DFT results

DFT-HSE06 gives an oxygen interstitial in cubic yttria (charge -1, spin 1/2, about C1 symmetry, nucleus: Y with 7 O at 2.25 to 2.46 Å, 2.46 Å from the atom with the most spin) (remark: this charge is never the stable one; the isotropic part lacks core polarization) a principal ⁸⁹Y hyperfine value (smallest in size) of 1.14 MHz, a principal ⁸⁹Y hyperfine value (middle in size) of 1.22 MHz and a principal ⁸⁹Y hyperfine value (largest in size) of -3.66 MHz.